| crystal | space group | system | functional | theoretical energy gap [eV] |
|---|---|---|---|---|
| Zn4SeSTe2 | P3m1 | 1 + 1 superlattice | WC | 0.25 |
| SnGeTeSe | Cm | 4 + 4 superlattice | HSE06 | 0.29 |